Task: estimate the PBE0@PBE result for InAl2As3 (I-4m2).
Answer: theoretical minimum vertical band gap 2.578 eV

Q: What does r²SCAN give for fcc cobalt?
A: The total magnetic moment per atom is 1.81 μB per atom.
In experiments on it, the saturation moment per atom is 1.7 μB (fcc, bulk phase value).